Simulation summary

Sc<sub>2</sub>HfCo<sub>2</sub> (Cmmm) was studied in DFT-r2SCAN, where its d<sub>NN</sub>(Hf–Co) equals 2.70 Å and its d<sub>NN</sub>(Sc–Co) equals 2.72 Å.
Within DFT-r2SCAN, VRuRhGe (I-4m2) is found to have a d<sub>NN</sub>(Ru–Ge) of 2.63 Å, a d<sub>NN</sub>(V–Rh) of 2.63 Å and a d<sub>NN</sub>(V–Ru) of 2.63 Å.
Within DFT-r2SCAN, Dy<sub>2</sub>CF<sub>2</sub> (P-3m1) is found to have a d<sub>NN</sub>(Dy–F) of 2.37 Å and a d<sub>NN</sub>(Dy–C) of 2.51 Å.
Within DFT-r2SCAN, Ta<sub>4</sub>Nb<sub>3</sub>Co<sub>6</sub> (R-3m) is found to have a Co–Co nearest-neighbor distance of 2.41 Å, a d<sub>NN</sub>(Nb–Co) of 2.52 Å and a Ta–Ta nearest-neighbor distance of 2.63 Å.
Within DFT-r2SCAN, Cu<sub>2</sub>Au<sub>3</sub> (I4/mmm) is found to have a d<sub>NN</sub>(Cu–Au) of 2.68 Å.
Li<sub>3</sub>Mg<sub>2</sub>PuO<sub>6</sub> (C2/m) was studied in r²SCAN+U, where its d<sub>NN</sub>(Li–O) equals 2.08 Å, its d<sub>NN</sub>(Mg–O) equals 2.10 Å and its d<sub>NN</sub>(Pu–O) equals 2.10 Å.
Rh7Al (Fm-3m) was studied in DFT-r2SCAN, where its d<sub>NN</sub>(Rh–Al) equals 2.68 Å and its Rh–Rh nearest-neighbor distance equals 2.68 Å.
Ba<sub>2</sub>VI<sub>6</sub> (P2<sub>1</sub>/c) was studied in r²SCAN+U+rVV10, where its d<sub>NN</sub>(V–I) equals 2.85 Å and its d<sub>NN</sub>(Ba–I) equals 3.44 Å.
Zn4MnS5 (Cm) was studied in DFT-r2SCAN, where its d<sub>NN</sub>(Zn–S) equals 2.33 Å and its d<sub>NN</sub>(Mn–S) equals 2.38 Å.
Within DFT-r2SCAN, K3LiZn2F9 (P-3m1) is found to have a d<sub>NN</sub>(Zn–F) of 1.94 Å, a d<sub>NN</sub>(Li–F) of 2.04 Å and a d<sub>NN</sub>(K–F) of 2.79 Å.
Within DFT-r2SCAN, Li<sub>4</sub>PdNp<sub>3</sub>S<sub>8</sub> (C2/m) is found to have a d<sub>NN</sub>(Li–S) of 2.43 Å, a d<sub>NN</sub>(Pd–S) of 2.44 Å and a d<sub>NN</sub>(Np–S) of 2.72 Å.
Zr2NiCu3Si4 (P-4m2) was studied in DFT-r2SCAN, where its d<sub>NN</sub>(Cu–Si) equals 2.28 Å, its d<sub>NN</sub>(Ni–Si) equals 2.28 Å, its Si–Si nearest-neighbor distance equals 2.30 Å and its d<sub>NN</sub>(Zr–Si) equals 2.88 Å.
Within DFT-r2SCAN, CsKNbF6 (P-31c) is found to have a d<sub>NN</sub>(Nb–F) of 1.99 Å, a d<sub>NN</sub>(K–F) of 2.64 Å and a d<sub>NN</sub>(Cs–F) of 3.01 Å.
Within DFT-r2SCAN, Y2FeB10 (Pbam) is found to have a B–B nearest-neighbor distance of 1.66 Å, a d<sub>NN</sub>(Fe–B) of 2.06 Å and a d<sub>NN</sub>(Y–B) of 2.79 Å.
Nb<sub>5</sub>CuSn<sub>3</sub> (P6<sub>3</sub>/mcm) was studied in DFT-r2SCAN, where its d<sub>NN</sub>(Nb–Cu) equals 2.60 Å, its Nb–Nb nearest-neighbor distance equals 2.79 Å and its d<sub>NN</sub>(Nb–Sn) equals 2.83 Å.
Sr<sub>2</sub>AgGa<sub>4</sub>Sn<sub>3</sub> (P-4m2) was studied in DFT-r2SCAN, where its d<sub>NN</sub>(Ga–Sn) equals 2.68 Å, its d<sub>NN</sub>(Ag–Ga) equals 2.75 Å and its d<sub>NN</sub>(Sr–Ag) equals 3.58 Å.
tetragonal Fe1 Nb1 Pd6 (P4/mmm) was studied in DFT-r2SCAN, where its d<sub>NN</sub>(Nb–Pd) equals 2.75 Å, its Pd–Pd nearest-neighbor distance equals 2.75 Å and its d<sub>NN</sub>(Fe–Pd) equals 2.76 Å.
Within r²SCAN+rVV10, C<sub>18</sub>H<sub>24</sub>CuN<sub>6</sub>O<sub>6</sub> (P-1) is found to have a d<sub>NN</sub>(H–O) of 0.98 Å, a d<sub>NN</sub>(N–H) of 1.01 Å, a d<sub>NN</sub>(H–C) of 1.08 Å, a d<sub>NN</sub>(C–O) of 1.23 Å, a d<sub>NN</sub>(N–C) of 1.34 Å and a d<sub>NN</sub>(N–Cu) of 1.97 Å.
Within DFT-r2SCAN, LiLuNiSn (F-43m) is found to have a d<sub>NN</sub>(Li–Lu) of 2.78 Å, a d<sub>NN</sub>(Li–Sn) of 2.78 Å and a d<sub>NN</sub>(Lu–Ni) of 2.78 Å.
CeSbOS<sub>2</sub> (P2<sub>1</sub>/m) was studied in r²SCAN+rVV10, where its d<sub>NN</sub>(Ce–O) equals 2.35 Å and its d<sub>NN</sub>(Sb–S) equals 2.42 Å.
Rb<sub>2</sub>TlPuCl<sub>6</sub> (P2<sub>1</sub>/c) was studied in r²SCAN+U, where its d<sub>NN</sub>(Pu–Cl) equals 2.72 Å, its d<sub>NN</sub>(Tl–Cl) equals 3.15 Å and its d<sub>NN</sub>(Rb–Cl) equals 3.28 Å.
AcSi<sub>3</sub>N<sub>5</sub> (P2<sub>1</sub>2<sub>1</sub>2<sub>1</sub>) was studied in DFT-r2SCAN, where its d<sub>NN</sub>(Si–N) equals 1.68 Å and its d<sub>NN</sub>(Ac–N) equals 2.51 Å.
Within r²SCAN+rVV10, Ba2Te2S5 (P-1) is found to have a d<sub>NN</sub>(Te–S) of 2.39 Å and a d<sub>NN</sub>(Ba–S) of 3.19 Å.
Within DFT-r2SCAN, NiPd14Ga (Amm2) is found to have a d<sub>NN</sub>(Ni–Pd) of 2.59 Å, a d<sub>NN</sub>(Pd–Ga) of 2.61 Å and a Pd–Pd nearest-neighbor distance of 2.71 Å.
Within DFT-r2SCAN, AgAsF6 (Fm-3m) is found to have a d<sub>NN</sub>(As–F) of 1.74 Å and a d<sub>NN</sub>(Ag–F) of 2.43 Å.
Within DFT-r2SCAN, Ti<sub>3</sub>MnPd<sub>2</sub>Al<sub>3</sub> (P-62m) is found to have a d<sub>NN</sub>(Ti–Mn) of 2.40 Å and a d<sub>NN</sub>(Pd–Al) of 2.72 Å.
Within r²SCAN+rVV10, RbTlNpBr<sub>6</sub> (P-31c) is found to have a d<sub>NN</sub>(Np–Br) of 2.77 Å, a d<sub>NN</sub>(Tl–Br) of 3.29 Å and a d<sub>NN</sub>(Rb–Br) of 3.41 Å.
Sc3Zn4Ge2 (P-62m) was studied in DFT-r2SCAN, where its d<sub>NN</sub>(Zn–Ge) equals 2.55 Å, its Zn–Zn nearest-neighbor distance equals 2.57 Å and its d<sub>NN</sub>(Sc–Zn) equals 2.81 Å.
Within r²SCAN+rVV10, Ba2In2Se5 (Pbca) is found to have a d<sub>NN</sub>(In–Se) of 2.52 Å and a d<sub>NN</sub>(Ba–Se) of 3.22 Å.
C<sub>10</sub>H<sub>16</sub>N<sub>2</sub>S<sub>4</sub> (P-1) was studied in r²SCAN+rVV10, where its d<sub>NN</sub>(C–H) equals 1.09 Å, its d<sub>NN</sub>(C–N) equals 1.32 Å and its d<sub>NN</sub>(C–S) equals 1.65 Å.
Fe<sub>2</sub>PdPt<sub>6</sub> (C2/m) was studied in DFT-r2SCAN, where its d<sub>NN</sub>(Fe–Pt) equals 2.69 Å, its d<sub>NN</sub>(Pd–Pt) equals 2.71 Å and its Pt–Pt nearest-neighbor distance equals 2.71 Å.
Within r²SCAN+rVV10, Rb<sub>2</sub>Li<sub>2</sub>CeS<sub>4</sub> (C2/m) is found to have a d<sub>NN</sub>(Li–S) of 2.42 Å, a d<sub>NN</sub>(Ce–S) of 2.72 Å and a d<sub>NN</sub>(Rb–S) of 3.38 Å.